With r²SCAN+U, we obtain for MnZrO$_{3}$ (space group R3c) a volume of 12.2 Å^3/atom.
Calculations on LiNdO$_{2}$ (space group P4/mmm) with r²SCAN yield a volume of 12.2 Å^3/atom.